{"compound": "cubic Ca2Sn", "space_group": "Fm-3m", "experimental value": "Ca2Sn (PbCl2 type, Pnma): band gap 0.9 eV", "method": "GGA-PBE", "computed least direct gap [eV]": 0.72}
{"compound": "Mo2IBrCl4", "space_group": "Amm2", "method": "r2SCAN+U+rVV10", "computed least direct gap [eV]": 2.91}